First-principles data

r2SCAN+rVV10 gives the (0001) face of CdK6Te4 (space group #186) a surface energy of 0.3 J/m2.

r2SCAN meta-GGA gives V4Ag3O12 (space group #1) a volume of 13 Å³/atom.